1. MgSnAsSb in R3m: PET-OMat-S (machine-learned potential) Voigt–Reuss–Hill shear modulus 15.68 GPa, isotropic Young's modulus in the Voigt–Reuss–Hill (VRH) scheme 40.86 GPa, elastic constant C11 70.41 GPa, elastic constant C12 30.48 GPa, elastic constant C13 15.36 GPa, elastic constant C33 54.44 GPa
2. ZnBeS2 in Pmn21, no. 31: PBEsol Voigt–Reuss–Hill shear modulus 47.17 GPa, isotropic Young's modulus in the Voigt–Reuss–Hill (VRH) scheme 119.7 GPa, largest normal-mode wavenumber at the simulation cell's Brillouin-zone center 587.9 cm-1, Poisson's ratio from the Hill-averaged bulk and shear moduli 0.269, longitudinal sound velocity vl (polycrystalline) 6.553 km s⁻¹, isotropic aggregate VS 3.682 km s⁻¹
3. In4GaZnLa6 in I4/mmm, no. 139: SevenNet-l3i5 (machine-learned potential) Voigt–Reuss–Hill shear modulus 8.96 GPa, isotropic Young's modulus in the Voigt–Reuss–Hill (VRH) scheme 25.16 GPa, largest normal-mode wavenumber at the simulation cell's Brillouin-zone center 104.7 cm-1, Poisson's ratio from the Hill-averaged bulk and shear moduli 0.404, longitudinal sound velocity vl (polycrystalline) 2.887 km s⁻¹, isotropic aggregate VS 1.157 km s⁻¹
4. PNO in I212121: PBEsol Voigt–Reuss–Hill shear modulus 52.99 GPa, isotropic Young's modulus in the Voigt–Reuss–Hill (VRH) scheme 117.0 GPa, Poisson's ratio from the Hill-averaged bulk and shear moduli 0.104, longitudinal sound velocity vl (polycrystalline) 6.694 km s⁻¹, isotropic aggregate VS 4.449 km s⁻¹
5. GaLa2Si2 in Immm, no. 71: PET-MAD-S 1.6 (machine-learned potential) Voigt–Reuss–Hill shear modulus 28.68 GPa, isotropic Young's modulus in the Voigt–Reuss–Hill (VRH) scheme 71.95 GPa, Poisson's ratio from the Hill-averaged bulk and shear moduli 0.254, longitudinal sound velocity vl (polycrystalline) 3.911 km s⁻¹, isotropic aggregate VS 2.245 km s⁻¹, Debye temperature from elastic constants 259.0 K
6. Ag2PbSe2 in P-3m1, no. 164: BLYP Voigt–Reuss–Hill shear modulus 14.21 GPa, isotropic Young's modulus in the Voigt–Reuss–Hill (VRH) scheme 38.28 GPa, elastic constant C11 61.32 GPa, elastic constant C12 30.00 GPa, elastic constant C13 31.50 GPa
7. TaBa2RbO5 in Immm, no. 71: PBEsol Voigt–Reuss–Hill shear modulus 35.97 GPa, isotropic Young's modulus in the Voigt–Reuss–Hill (VRH) scheme 95.28 GPa, Poisson's ratio from the Hill-averaged bulk and shear moduli 0.325, longitudinal sound velocity vl (polycrystalline) 4.593 km s⁻¹, isotropic aggregate VS 2.341 km s⁻¹
8. In2YKI3Cl3 in P1, no. 1: PET-OMAD-S (machine-learned potential) Voigt–Reuss–Hill shear modulus 3.40 GPa, isotropic Young's modulus in the Voigt–Reuss–Hill (VRH) scheme 9.35 GPa, largest normal-mode wavenumber at the simulation cell's Brillouin-zone center 252.7 cm-1, Poisson's ratio from the Hill-averaged bulk and shear moduli 0.377, longitudinal sound velocity vl (polycrystalline) 2.111 km s⁻¹, isotropic aggregate VS 0.939 km s⁻¹
9. ordered LiIn0.5Al0.5Se1.5S0.5 in P1, no. 1: PBEsol Voigt–Reuss–Hill shear modulus 15.96 GPa, isotropic Young's modulus in the Voigt–Reuss–Hill (VRH) scheme 41.95 GPa, largest normal-mode wavenumber at the simulation cell's Brillouin-zone center 409.7 cm-1, ΔH_mix relative to Li2InAlSe4 (I-4) and Li2InAlS4 (I-4) 1.907 meV/atom, Poisson's ratio from the Hill-averaged bulk and shear moduli 0.315, longitudinal sound velocity vl (polycrystalline) 3.959 km s⁻¹
10. O3-ScNaO2: PET-OMAD-S (machine-learned potential) Voigt–Reuss–Hill shear modulus 72.60 GPa, isotropic Young's modulus in the Voigt–Reuss–Hill (VRH) scheme 176.9 GPa, elastic constant C11 268.2 GPa, elastic constant C12 67.15 GPa, elastic constant C13 33.89 GPa, elastic constant C33 168.5 GPa
11. HgLi2SiSe4 in I-4, no. 82: PBEsol Voigt–Reuss–Hill shear modulus 13.51 GPa, isotropic Young's modulus in the Voigt–Reuss–Hill (VRH) scheme 35.94 GPa, elastic constant C11 47.33 GPa, elastic constant C12 25.89 GPa, elastic constant C13 31.14 GPa
12. FeRuNbSc in F-43m, no. 216: MACE-MPA-0 (machine-learned potential) Voigt–Reuss–Hill shear modulus 80.25 GPa, isotropic Young's modulus in the Voigt–Reuss–Hill (VRH) scheme 210.4 GPa, elastic constant C11 321.4 GPa, elastic constant C12 117.7 GPa, elastic constant C44 68.37 GPa, Poisson's ratio from the Hill-averaged bulk and shear moduli 0.311